First-principles data

According to PET-MAD-S 1.6+D3(BJ) (machine-learned potential), BiSbSeTe<sub>2</sub> (R3m) (remark: without LO-TO splitting) has a highest optical phonon frequency at Γ of 175 cm⁻¹.